1. the aqueous cleavage of the In-O bond of In(OH)2(H2O)-OIn(OH)2(H2O) (a cluster model of In2O3) by water (helped by NH3), 3 further explicit waters, etchant at 1 mol/L, hydrolysis: r²SCAN-D4/SMD//B3LYP-D4 (remark: this method missed its lab check; includes the metal's uptake of water; the metal may hold too few waters; forms with a further bridge, which can be much lower, were left out) Gibbs energy of the reactant complex relative to the separated reactants (25 °C) -71.9 kJ/mol, Gibbs energy of the product complex relative to the separated reactants (25 °C) -39.4 kJ/mol
2. F⁻-induced Si–Ge bond scission in the SiGe model cluster SiH2(GeH3)-GeH3 in water, without additional explicit water molecules, etchant 1 mol L⁻¹, associative route: r²SCAN-D4/SMD//B3LYP-D4 (remark: this method missed its lab check; with so few waters the separated reactants lie too high, so the etchant seems too reactive) Gibbs energy of the reactant complex relative to the separated reactants (25 °C) 14.7 kJ/mol, Gibbs energy of the intermediate relative to the separated reactants (adduct, 25 °C) -41.2 kJ/mol, Gibbs energy of the product complex relative to the separated reactants (25 °C) -18.8 kJ/mol
3. cleavage of the Si–N bond of the silicon nitride cluster model SiF3-N(SiH3)2 by HF in aqueous solution, without additional explicit water molecules, etchant 1 mol L⁻¹, associative route: ωB97M-V/SMD//B3LYP-D4 (remark: this method missed its lab check) Gibbs energy of the reactant complex relative to the separated reactants (25 °C) 24.1 kJ/mol, Gibbs energy of the first transition state relative to the separated reactants (Si-F forms and H transfer, 25 °C) 96.1 kJ/mol, Gibbs energy of the intermediate relative to the separated reactants (adduct, 25 °C) -23.3 kJ/mol, Gibbs energy of the second transition state relative to the separated reactants (Si-N breaks, 25 °C) -15.9 kJ/mol, Gibbs energy of the product complex relative to the separated reactants (25 °C) -19.4 kJ/mol
4. rupture of the Zr–O linkage of ZrF3–OSi(OH)3 (a molecular model of zirconium silicate) on reaction with H3PO4 in water, 1 M etchant, 3 more waters treated explicitly, bond from the metal to the incoming group forms first: LC-ωPBE-D3(BJ)/SMD//B3LYP-D4 (remark: this method missed its lab check; includes the metal's uptake of water; the metal may hold too few waters; forms with a further bridge, which can be much lower, were left out) Gibbs energy of the reactant complex relative to the separated reactants (25 °C) -62.6 kJ/mol, Gibbs energy of the first transition state relative to the separated reactants (Zr-O forms, 25 °C) -34.4 kJ/mol, Gibbs energy of the first intermediate relative to the separated reactants (with the bond whole and a new group other than water on the metal, 25 °C) -84.5 kJ/mol, Gibbs energy of the second transition state relative to the separated reactants (H transfer, 25 °C) -75.2 kJ/mol, Gibbs energy of the second intermediate relative to the separated reactants (with the bond whole and a new group other than water on the metal, 25 °C) -74.5 kJ/mol, Gibbs energy of the third transition state relative to the separated reactants (Zr-O breaks, 25 °C) -53.5 kJ/mol
5. H2PO4⁻-induced splitting of the B–O bond in the borosilicate glass model BF2-OSi(OH)3 under aqueous conditions, with 3 extra explicit water molecules and 1 M etchant, via an associative route: PBE0-D3(BJ)/SMD//B3LYP-D4 (remark: this method missed its lab check) Gibbs energy of the reactant complex relative to the separated reactants (25 °C) -4.6 kJ/mol, Gibbs energy of the intermediate relative to the separated reactants (adduct, 25 °C) -62.6 kJ/mol, Gibbs energy of the product complex relative to the separated reactants (25 °C) -61.8 kJ/mol
6. hydrolysis of the Al–O bond in the Al2O3 cluster model AlCl2(H2O)-OAl(OH)2(H2O) by H2O in aqueous solution, model with 3 extra explicit waters, bond hydrolysis in pure water: LC-ωPBE-D3(BJ)/SMD//B3LYP-D4 (remark: this method missed its lab check; includes the metal's uptake of water; the metal may hold too few waters; forms with a further bridge, which can be much lower, were left out) Gibbs energy of the reactant complex relative to the separated reactants (25 °C) -39.2 kJ/mol, Gibbs energy of the transition state relative to the separated reactants (Al-O breaks, 25 °C) 10.9 kJ/mol, Gibbs energy of the product complex relative to the separated reactants (25 °C) -23.7 kJ/mol
7. Si-H scission by HF (aq., SiH(SiH3)2-H cluster for Si), 1 M etchant, no further explicit water, direct path not via an adduct: DLPNO-CCSD(T)/CBS//B3LYP-D4 plus ωB97M-V/SMD solvation (remark: this method missed its lab check) Gibbs energy of the reactant complex relative to the separated reactants (25 °C) 20.0 kJ/mol, Gibbs energy of the transition state relative to the separated reactants (Si-F forms, Si-H breaks and H transfer, 25 °C) 183.0 kJ/mol, Gibbs energy of the product complex relative to the separated reactants (25 °C) -58.3 kJ/mol
8. aqueous-phase scission of the aluminum–oxygen bond in Al(OH)F(H2O)-OAl(OH)2(H2O) (a molecular model for Al2O3) by the HF2⁻ ion, 1 M etchant, 3 more waters treated explicitly, bond from the metal to the incoming group forms first: r²SCAN-D4/SMD//B3LYP-D4 (remark: this method missed its lab check; includes the metal's uptake of water; the metal may hold too few waters; forms with a further bridge, which can be much lower, were left out) Gibbs energy of the reactant complex relative to the separated reactants (25 °C) -37.9 kJ/mol, Gibbs energy of the first transition state relative to the separated reactants (Al-F forms, 25 °C) -14.9 kJ/mol
9. the aqueous cleavage of the Ge-O bond of Ge(OH)-OGeOH (a cluster model of GeO) by F⁻, 3 further explicit waters, etchant at 1 mol/L, associative path: ωB97M-V/SMD//B3LYP-D4 (remark: this method missed its lab check) Gibbs energy of the reactant complex relative to the separated reactants (25 °C) 24.2 kJ/mol, Gibbs energy of the first intermediate relative to the separated reactants (adduct, 25 °C) 11.1 kJ/mol, Gibbs energy of the second transition state relative to the separated reactants (2 H transfers, 25 °C) 28.8 kJ/mol, Gibbs energy of the second intermediate relative to the separated reactants (adduct, 25 °C) 15.4 kJ/mol, Gibbs energy of the third transition state relative to the separated reactants (2 H transfers, 25 °C) 25.2 kJ/mol, Gibbs energy of the third intermediate relative to the separated reactants (adduct, 25 °C) 4.0 kJ/mol
10. H3O⁺-promoted acid hydrolysis of the Si-Br bond of the halogen-etched Si model cluster Si(SiH3)3-Br in water, 1 further explicit water, etchant at 1 mol/L, associative path: ωB97M-V/C-PCM//B3LYP-D4 (remark: this method missed its lab check; with so few waters the separated reactants lie too high, so the etchant seems too reactive) Gibbs energy of the reactant complex relative to the separated reactants (25 °C) 50.8 kJ/mol, Gibbs energy of the intermediate relative to the separated reactants (adduct, 25 °C) 84.6 kJ/mol, Gibbs energy of the product complex relative to the separated reactants (25 °C) 85.8 kJ/mol
11. the aqueous cleavage of the Ga-As bond of Ga(OH)2(H2O)-AsH2 (a cluster model of GaAs) by HF, 2 further explicit waters, etchant at 1 mol/L, a path on which the metal first binds the new group: PBE0-D3(BJ)/SMD//B3LYP-D4 (remark: this method missed its lab check; includes the metal's uptake of water; the metal may hold too few waters) Gibbs energy of the reactant complex relative to the separated reactants (25 °C) -13.6 kJ/mol, Gibbs energy of the first transition state relative to the separated reactants (Ga-F forms, Ga-O breaks and 2 H transfers, 25 °C) 29.3 kJ/mol, Gibbs energy of the first intermediate relative to the separated reactants (with the bond whole and a new group other than water on the metal, 25 °C) -28.1 kJ/mol, Gibbs energy of the second transition state relative to the separated reactants (3 H transfers, 25 °C) 39.8 kJ/mol, Gibbs energy of the second intermediate relative to the separated reactants (with the bond whole and a new group other than water on the metal, 25 °C) 8.1 kJ/mol, Gibbs energy of the product complex relative to the separated reactants (25 °C) -4.5 kJ/mol
12. aqueous PO(OH)2-OPO(OH)2 + H3PO4 reaction (P–O cleavage, cluster model of phosphosilicate glass), with 3 extra explicit water molecules and 1 M etchant, via an associative route: LC-ωPBE-D3(BJ)/SMD//B3LYP-D4 (remark: this method missed its lab check) Gibbs energy of the reactant complex relative to the separated reactants (25 °C) -30.6 kJ/mol, Gibbs energy of the first transition state relative to the separated reactants (P-O forms and H transfer, 25 °C) 76.3 kJ/mol, Gibbs energy of the intermediate relative to the separated reactants (adduct, 25 °C) 65.3 kJ/mol, Gibbs energy of the second transition state relative to the separated reactants (P-O breaks and H transfer, 25 °C) 65.2 kJ/mol, Gibbs energy of the product complex relative to the separated reactants (25 °C) -19.6 kJ/mol